Computed values

1. Rb2WOF6 (Cm, monoclinic): r2SCAN+U+rVV10 enthalpy of formation -2.92 eV per atom
2. K2MgS2 (Ibam, orthorhombic): HSE06 enthalpy of formation -1.41 eV per atom